Calculated properties

According to ωB97M-V/C-PCM//B3LYP-D4, the cluster-model (Si10, H-capped, (100)-like) edge SiH2-Si bond under oxidation by H2O2 with HCl in aqueous solution (concerted oxidation pathway, 3 extra explicit waters, 1 mol L⁻¹ pre-associated etchant) (remark: this method missed its lab check; the change with temperature is unreliable) has a log10 of the reaction rate per bond in 1/s from the Eyring equation at 80 °C with the preassociated etchant complex at 1 M of -9.5.